Computed values

Formula & Symmetry & System & Functional & Result \\
\hline
Pt2EuSrGe6 & Amm2 & - & PET-OMat-S (machine-learned potential) & polycrystalline shear modulus in the Voigt-Reuss-Hill approximation 31.49 GPa; VRH-averaged elastic modulus E 83.58 GPa; Poisson's ratio (Hill) 0.327; longitudinal wave velocity of the polycrystalline aggregate 3.800 km s⁻¹; S-wave velocity of the polycrystalline material 1.926 km s⁻¹; Debye temperature from elastic constants 233.6 K \\
CuAu-ordered GaAlAs2 & P-4m2 & at 3 GPa & DFT-LDA & calculated minimum direct energy gap 1.101 eV \\